DFT results

YSc2In2N5 (space group Imm2) by DFT (PBE) → E<sub>form</sub> -0.93 eV atom⁻¹
h-ZrRuP (space group No. 189) by DFT (PBEsol) → E<sub>form</sub> -1.20 eV atom⁻¹
Ti<sub>2</sub>VCN<sub>2</sub> (space group No. 12), C2/m ordering by DFT (r2SCAN) (remark: doubtful: it includes the strain energy of another functional's geometry) → E<sub>form</sub> -1.45 eV atom⁻¹
Cd<sub>2</sub>ZnS<sub>3</sub> (space group No. 44) by DFT (PBE) → E<sub>form</sub> -0.70 eV atom⁻¹